Au$_{2}$LaBaSb$_{2}$ (space group P6$_{3}$/mmc, no. 194)
functional: r2SCAN+rVV10
calculated electronic band gap: 0.00 eV

Nb2V2W3 (space group C2/m)
functional: DFT (r2SCAN)
closest V–V contact distance: 2.63 Å
shortest Nb–W distance: 2.69 Å
shortest V–W distance: 2.69 Å
closest W–W contact distance: 2.73 Å

CaPdBi3 (space group Amm2)
functional: r2SCAN+rVV10
Drude plasma frequency: 3.89 eV
√⟨v_F²⟩: 6.32 ×10⁵ m/s
electrical resistivity times electron MFP: 22.8 ×10⁻¹⁶ Ω m²
minimum plasma frequency: 2.83 eV
maximum Drude plasma frequency: 4.95 eV
electrical resistivity times electron mean free path (ρ·λ) for transport along the best axis: 14.7 ×10⁻¹⁶ Ω m²

N$_{3}$SO$_{2}$F (space group Cc, no. 9)
functional: r2SCAN+rVV10
hole band mass in a direction inclined at 8° to [100]: 4.1 m0
m$_{h}$* (8° from c*): 31 m0

Sn$_{3}$MnCs$_{2}$O$_{8}$ (space group R3m, no. 160)
functional: r2SCAN+U
volume: 18.2 Å³/atom

PdSeICl (space group P$\bar{1}$, no. 2)
functional: r2SCAN+rVV10
shortest Pd–Se distance: 2.40 Å
shortest Pd–Cl distance: 2.42 Å
shortest Se–I distance: 2.57 Å

Zn$_{3}$Ta$_{4}$Sc$_{2}$C$_{3}$ (space group C2/c, no. 15)
functional: DFT (r2SCAN)
Fermi-level density of states: 0.40 per eV per atom

Sc2FeAu (space group P4/mmm)
functional: DFT (r2SCAN)
calculated electronic band gap: 0.00 eV